Calculated properties

ωB97X-D3(BJ) run on gaseous BF3(py)⁻, doublet, anion of: trifluoro(pyridine)boron finished: Hirshfeld partial charge on boron = 0.22 e, Hirshfeld charge on each F atom = -0.26 e, Hirshfeld charge on the pyridine ligand = -0.44 e, Hirshfeld atomic spin population of boron = 0.02, spin population (Hirshfeld) of each fluorine atom = 0.00, Hirshfeld spin population on the pyridine ligand = 0.97
ωB97X-D3(BJ) run on gaseous BMe2(AsH3)⁺, singlet, cation of: (arsine)dimethylboron finished: Hirshfeld partial charge on boron = 0.24 e, net charge on each methyl ligand from Hirshfeld population analysis = 0.06 e, Hirshfeld charge on the arsine ligand = 0.63 e
ωB97X-D3(BJ) run on gaseous BMe(OEt)⁺, singlet, cation of: ethoxo(methyl)boron finished: Hirshfeld partial charge on boron = 0.51 e, Hirshfeld partial charge on the methyl (Me) ligand = 0.20 e, Hirshfeld group charge q(OEt) = 0.29 e
ωB97X-D3(BJ) run on gaseous BMe2(OEt), name: ethoxydimethylborane finished: Hirshfeld partial charge on boron = 0.22 e, net charge on each methyl ligand from Hirshfeld population analysis = -0.07 e, Hirshfeld group charge q(OEt) = -0.07 e